Calculated properties

Task: estimate the r2SCAN result for Fe4CoAl2 (R-3m) (remark: doubtful: it includes the strain energy of another functional's geometry).
Answer: formation energy -0.2 eV/atom

Q: What does r2SCAN+rVV10 give for VCu₂ (P6/mmm, no. 191) (remark: doubtful: it includes the strain energy of another functional's geometry)?
A: The formation energy is 0.1 eV/atom.

Q: What does PBEsol give for CaMgCo₃O₈ (Cm, no. 8)?
A: The formation energy is -1.6 eV/atom.

Q: What does PBEsol give for Be2Y2SiO7 (P-421m)?
A: The formation energy is -3.3 eV/atom.

Task: estimate the r2SCAN result for Ba₂Pt₆AlP (R3̄m, no. 166).
Answer: formation energy -0.9 eV/atom

Q: What does r2SCAN+D3(BJ) give for CsRbBr2F2 (I4mm)?
A: The formation energy is -2.1 eV/atom.

Task: estimate the PBEsol result for Mn₆FeCo₅ (Immm, no. 71).
Answer: formation energy 0.0 eV/atom

Task: estimate the MS0 result for LaAuAgGe₂ (I4̄m2, no. 119) (remark: doubtful: it includes the strain energy of another functional's geometry).
Answer: formation energy -0.7 eV/atom

Q: What does r2SCAN give for Ba2SnGe (Amm2)?
A: The formation energy is -0.8 eV/atom.

Task: estimate the HSE06 result for PdNiSn4 (P21/c) (remark: doubtful: it includes the strain energy of another functional's geometry).
Answer: formation energy -0.2 eV/atom

Task: estimate the HSE06+D3(BJ) result for HfZr₂S₃Te₃ (P1, no. 1) (remark: doubtful: it includes the strain energy of another functional's geometry).
Answer: formation energy -1.4 eV/atom

Task: estimate the r2SCAN result for Ti₃Ta₂C₄ (C2/m, no. 12).
Answer: formation energy -0.9 eV/atom